DFT results

When tetragonal CsHgClF2 in I4/mcm is calculated with r²SCAN, the E_form is -1.88 eV/atom.

When Ba3PCl3 in Pm-3m is calculated with r2SCAN+rVV10, the E_form is -2.38 eV/atom.

We ran r²SCAN on trigonal BiCuS2 in P-3m1 and found that its E_form is -0.32 eV/atom. In the lab, BiCuS2 (Pnma) shows a formation enthalpy of -138.2 kJ/mol, or -0.3581 eV/atom (298 K, EMF).

When monoclinic lithium sodium sulfate (NaLiSO4) in Cc is calculated with HSE, the E_form is -1.92 eV/atom.

When rhombohedral Ac2GeI2 in R-3m is calculated with r2SCAN+D4, the E_form is -1.44 eV/atom.

When Tl2CoI4 in P21 is calculated with r2SCAN+U+rVV10, the E_form is -0.54 eV/atom.

When tetragonal Co3Ni in P4/mmm is calculated with r²SCAN, the E_form is 0.05 eV/atom.

We ran r²SCAN on cubic KYHgSn in F-43m and found that its E_form is -0.36 eV/atom.

When monoclinic La2Ni5B4 in C2/m is calculated with GGA-PBE, the E_form is -0.44 eV/atom.

We ran r²SCAN on tetragonal CeCo2P2 in P4/nmm and found that its E_form is -1.03 eV/atom.

When tetragonal Li2Ti3Ag5 in P4/nmm is calculated with r²SCAN, the E_form is -0.07 eV/atom.

When cubic LiCu3HfSe4 in P-43m is calculated with r²SCAN, the E_form is -0.82 eV/atom.

We ran r²SCAN on hexagonal Li2SrIr3 in P6/mmm and found that its E_form is -0.23 eV/atom.

When hexagonal RhBe3 in P63/mmc is calculated with GGA-PBE, the E_form is -0.44 eV/atom.

When cubic ThTeSe in P213 is calculated with r²SCAN, the E_form is -1.67 eV/atom.

When KSrAu2Si2 in P-6m2 is calculated with r²SCAN, the E_form is -0.42 eV/atom.

When orthorhombic CsRb2P in Cmcm is calculated with r2SCAN+rVV10, the E_form is -0.32 eV/atom.

We ran r²SCAN on Sr2MgSi2O7 in P-1 and found that its E_form is -3.19 eV/atom. In the lab, Sr2MgSi2O7 (P-421m) shows a formation enthalpy of -921.74 kcal/mol (298 K).

When orthorhombic TlAgHfSe3 in Cmcm is calculated with r²SCAN, the E_form is -0.91 eV/atom.

When NbReO4Br4 in C2 is calculated with r2SCAN+rVV10, the E_form is -1.47 eV/atom.

When monoclinic Ag7ZrF15 in Cm is calculated with r²SCAN, the E_form is -1.87 eV/atom.

When CuCoF6 in P2/c is calculated with r2SCAN+U, the E_form is -1.90 eV/atom.

We ran r²SCAN on tetragonal KLa2MnS5 in I4/mcm and found that its E_form is -1.87 eV/atom.

When triclinic ordered CI6.5Cl2.5 in P1 is calculated with r2SCAN+D4, the E_form is -0.02 eV/atom.

When KCu4Cl5 in P21 (no spin) is calculated with r²SCAN, the E_form is -0.88 eV/atom.

We ran r2SCAN+rVV10 on In2TeS in R3m and found that its E_form is -0.53 eV/atom.

We ran r²SCAN on monoclinic ScNi2B2 in C2/c and found that its E_form is -0.58 eV/atom.

When orthorhombic calcium heptafluorotantalate (CaTaF7) in Cmcm is calculated with HSE, the E_form is -3.65 eV/atom.

When rhombohedral Na2Ti3Cl8 in R3m is calculated with r²SCAN, the E_form is -1.86 eV/atom.

We ran r2SCAN+U on monoclinic K3Na2Co2F12 in Cm and found that its E_form is -2.61 eV/atom.

When orthorhombic Sr2CoO3F in Fmm2 is calculated with r2SCAN+U, the E_form is -2.68 eV/atom.

When trigonal SrGe2N2 in P-3m1 is calculated with r²SCAN, the E_form is -0.12 eV/atom.